{"formula": "(110)-oriented Zn2SO surface", "sg": "P4/mmm, tetragonal", "case": "slab thickness = 7.1 Å", "xc": "PBEsol", "valence band maximum below the vacuum level [eV]": 5.2}
{"formula": "Cd2STe", "sg": "P3m1", "case": "(11-20) surface, 4.3 Å film", "xc": "HSE06", "valence band maximum below the vacuum level [eV]": 6.3}
{"formula": "PbTe (lead telluride)", "case": "(010)-oriented film, thickness of about 8 Å, with substitution of the outermost Te by Se", "xc": "WC", "valence band maximum below the vacuum level [eV]": 4.8}
{"formula": "(0001)-oriented corundum-type indium oxide surface", "sg": "R-3c, rhombohedral", "case": "slab thickness = 7.3 Å", "xc": "r2SCAN", "valence band maximum below the vacuum level [eV]": 7.0, "measured": "In2O3 (Ia-3): ionisation energy = 8.15 eV"}
{"formula": "Li3Bi", "sg": "P63/mmc", "case": "(0001) surface, 17.0 Å film", "xc": "HSE06+D3(BJ)", "valence band maximum below the vacuum level [eV]": 3.3, "measured": "Li3Bi (Fm-3m): ionisation energy = 3.6 eV (photoemissive threshold)"}
{"formula": "(11-20)-oriented B2NP surface", "sg": "R3m, rhombohedral", "case": "slab thickness = 7.3 Å", "xc": "PBE", "valence band maximum below the vacuum level [eV]": 5.0}
{"formula": "(010)-oriented ZnSnAsP surface", "sg": "Cc, monoclinic", "case": "slab thickness = 4.1 Å", "xc": "WC", "valence band maximum below the vacuum level [eV]": 5.2}
{"formula": "MgV2O6 (magnesium metavanadate)", "sg": "C2/m, monoclinic", "case": "(110)-oriented surface, slab thickness = 12.7 Å", "xc": "LDA", "valence band maximum below the vacuum level [eV]": 7.6}
{"formula": "AlN (aluminum nitride)", "case": "(110)-oriented film, thickness of about 11 Å, with substitution of the outermost Al by Ga", "xc": "PBEsol", "valence band maximum below the vacuum level [eV]": 6.0}
{"formula": "(110)-oriented PbSnS2 surface", "sg": "Pmc21, orthorhombic", "case": "slab thickness = 8.9 Å", "xc": "PBE", "valence band maximum below the vacuum level [eV]": 4.8}
{"formula": "(11-20)-oriented MgHg2S3 surface", "sg": "P3m1, trigonal", "case": "slab thickness = 6.2 Å", "xc": "HSE06@PBE", "valence band maximum below the vacuum level [eV]": 6.4}
{"formula": "Si2CGe", "sg": "P3m1", "case": "(11-20) surface, 7.0 Å film", "xc": "optB88-vdW", "valence band maximum below the vacuum level [eV]": 4.8}
{"formula": "(11-20)-oriented ordered InP0.6Sb0.4 surface", "sg": "R3m, rhombohedral", "case": "slab thickness = 4.3 Å", "xc": "r2SCAN+D4", "valence band maximum below the vacuum level [eV]": 5.3}
{"formula": "(11-20)-oriented ordered CdS0.6Se0.2Te0.2 surface", "sg": "R3m, rhombohedral", "case": "slab thickness = 8.5 Å", "xc": "PBE", "valence band maximum below the vacuum level [eV]": 5.6}
{"formula": "(100)-oriented InGa2Sb3 surface", "sg": "I-4m2, tetragonal", "case": "slab thickness = 8.8 Å", "xc": "r2SCAN+rVV10", "valence band maximum below the vacuum level [eV]": 4.7}
{"formula": "(010)-oriented Tl2BiSbSe4 surface", "sg": "C2/m, monoclinic", "case": "slab thickness = 4.2 Å", "xc": "LDA", "valence band maximum below the vacuum level [eV]": 5.0}